Simulation summary

1. YbBr2 in Pbca: r2SCAN and r2SCAN+rVV10 highest polar LO phonon frequency 169 cm^-1
2. Cu2ZnSiSe3S in Cm: r²SCAN highest polar LO phonon frequency 475 cm^-1
3. Ba2SnO2Se2 in I4/mmm: r²SCAN highest polar LO phonon frequency 402 cm^-1
4. NaNd2OsO6 in P2_1/c: r2SCAN and HSE06 highest polar LO phonon frequency 689 cm^-1
5. Mg2SnSiN4 in I-42m: r²SCAN highest polar LO phonon frequency 864 cm^-1
6. Sr2LaGaO5 in Fmmm: r²SCAN highest polar LO phonon frequency 740 cm^-1
7. BaNi(SeO4)2 in R-3: r2SCAN+U and HSE06 highest polar LO phonon frequency 910 cm^-1
8. SnGeSiO6 in P312: r²SCAN highest polar LO phonon frequency 852 cm^-1
9. CsLaCdTe3 in Cmcm: r2SCAN and r2SCAN+rVV10 highest polar LO phonon frequency 167 cm^-1
10. moly disulfide (MoS2) in P-6m2: r2SCAN and r2SCAN+rVV10 highest polar LO phonon frequency 472 cm^-1
11. Cu2CdGeTe2S2 in C2: r²SCAN highest polar LO phonon frequency 345 cm^-1
12. Cs2TlVF6 in R-3m: r2SCAN+U and HSE06 highest polar LO phonon frequency 551 cm^-1
13. Zn2Fe3RhO8 in R-3m: r2SCAN+U and HSE06 highest polar LO phonon frequency 654 cm^-1
14. ordered In0.5Ga0.5N in I-42d: r²SCAN highest polar LO phonon frequency 670 cm^-1
15. Na3BiO3 in I-43m: r²SCAN highest polar LO phonon frequency 625 cm^-1
16. zirconium(III) chloride (ZrCl3) in C2/m: r2SCAN and r2SCAN+rVV10 highest polar LO phonon frequency 366 cm^-1
17. Ca5Te3O14 in Cmce: r²SCAN highest polar LO phonon frequency 806 cm^-1
18. CsFe(SO4)2 in P-3: r2SCAN+U and HSE06 highest polar LO phonon frequency 1267 cm^-1
19. InAlO3 in P6_3/mmc: r²SCAN highest polar LO phonon frequency 780 cm^-1
20. SrMg2(PO4)2 in P-3: r²SCAN highest polar LO phonon frequency 1262 cm^-1
21. C9H17NO6 in P2_1: r2SCAN and r2SCAN+rVV10 highest polar LO phonon frequency 3607 cm^-1
22. NiGa2Cl8 in C2/c: r2SCAN+U+rVV10 and HSE06 highest polar LO phonon frequency 436 cm^-1
23. Ca5MgSe6 in C2/m: r2SCAN and r2SCAN+rVV10 highest polar LO phonon frequency 279 cm^-1
24. Ba2Cu3VS6 in C2/c: r²SCAN highest polar LO phonon frequency 499 cm^-1